Calculated properties

We ran HSE on a complex of As on the Si site and vanadium on the Si site in 4H-SiC (4H polytype, charge +1, spin 1/2, on the hexagonal site of Si and the quasi-cubic site of Si, about Cs symmetry, nucleus: Si with 4 C at 1.87 to 1.89 Å, 3.11 Å from the atom with the most spin, mean of 2 alike) (remark: the isotropic part lacks core polarization) and found that its ²⁹Si isotropic hyperfine coupling constant is -10.4 MHz and its axial spin-dipolar term b of the ²⁹Si A-tensor (A∥ = a_iso + 2b) is -0.78 MHz.